With r2SCAN+rVV10//rev-vdW-DF2, we obtain for F-precovered Mo(110) (7.1 F per nm²) with adsorbed SiH<sub>3</sub>SiH<sub>2</sub> (1.12 nm² cell) (remark: the same calculation in rev-vdW-DF2 missed its lab check on clean surfaces; the layer rearranges into a higher form than its reference, and a lower one may exist; an adsorbate has partly split) an energy of formation from SiH<sub>4</sub>(g) and H<sub>2</sub>(g) of -3.71 eV and an adsorption energy difference from the bare surface (positive if weaker) of -1.24 eV.
With optB88-vdW//rev-vdW-DF2, we obtain for RuH(PF<sub>2</sub>)<sub>2</sub>(PF<sub>3</sub>)<sub>2</sub> adsorbed on the Ru(0001) surface (remark: the same calculation in rev-vdW-DF2 missed its lab check; a bond is so stretched that an adsorbate may be little more than its pieces; some starts fell apart, so it may be short-lived) an E<sub>f</sub> (vs. Ru(s), HF(g), PH<sub>3</sub>(g), H<sub>2</sub>(g)) of -11.39 eV.
Calculations on CH<sub>2</sub>C(CH)OH adsorbed on the Rh(111) surface with optB88-vdW//rev-vdW-DF2 (remark: the same calculation in rev-vdW-DF2 missed its lab check) yield a formation energy E<sub>f</sub> with respect to gaseous CH<sub>4</sub>, H<sub>2</sub>O and H<sub>2</sub> of 2.76 eV.